{"compound": "cubic MgYAuIn", "space_group": "F-43m", "method": "PBE", "density of states within about 0.2 eV of the Fermi level [states/eV per atom]": 0.346, "mean Fermi velocity [10⁵ m/s]": 8.215}
{"compound": "monoclinic Co2AgAl3", "space_group": "Cm", "method": "WC", "density of states within about 0.2 eV of the Fermi level [states/eV per atom]": 0.550}